DFT-LDA gives ordered BaZr₀.₅Ti₀.₅O₃ (space group #99) (constrained to the Pb₂ZrTiO₆ lattice) a lowest zone-centre optic mode frequency (negative when imaginary) of -63.15 1/cm, a mean high-frequency relative permittivity of 5.528, a directionally averaged long-wavelength refractive index of 2.351 and a birefringence (n_e − n_o) of -0.092. DFT (PBEsol) predicts that Ge1 Pb2 S3 (space group #156) has a formation energy per atom of -0.43 eV per atom. r2SCAN meta-GGA gives SnAl2 (space group P6222) an electronic density of states near the Fermi level (within about 0.2 eV) of 0.449 states/eV per atom. DFT (PBEsol) gives anatase TiO₂ a static dielectric constant κ of 48.6. When it is measured, the static permittivity is 31 (anatase, 298 K, at 1 MHz). PET-OMat-S+D3(BJ) (machine-learned potential) gives wurtzite AlN (space group P63mc) (+2.4% uniaxial strain along [11-20]) a strain energy of 5.895 meV atom⁻¹ and a longitudinal stress in uniaxial tension (+) or compression (−) of 7.288 GPa. r2SCAN meta-GGA predicts that Pb₂Cd₂SnS₅ (lead cadmium tin sulfide) (space group #160) has a formation energy per atom of -0.62 eV per atom. GFN1-xTB (tight binding) gives ordered Sn₀.₂₅Si₀.₇₅C (space group #156) a compression modulus of 198 GPa. DFT (PBEsol) gives InGaPAs (space group Cm) (-0.75% uniaxial strain along [010]) a volume per atom of 23.8 Å³/atom. LAK predicts that C1 N1 Nb1 Ta1 (space group #186) (+1.6% equibiaxial strain in (0001)) has an electronic density of states near the Fermi level (within about 0.2 eV) of 0.272 states/eV per atom. DFT-LDA gives HfTiO4 (space group P-4m2) a calculated band gap E_g of 2.38 eV. In experiments on HfTiO4 (orthorhombic, Pbcn), the optical gap is 3.42 eV (film, annealed, indirect allowed transition, XPS Hf:Ti 0.38:0.62, optical absorption). r2SCAN meta-GGA gives orthorhombic tridymite (SiO₂) (space group #20) a static dielectric constant κ of 3.8. Experiment gives SiO2 (amorphous, silica glass) a static permittivity of 3.8 (298 K). GLLB-SC gives Br1 Cu1 I1 K1 (space group #160) (at p = 1.5 GPa) (remark: doubtful) a harmonic mean of the directional hole effective masses of 0.708 m0.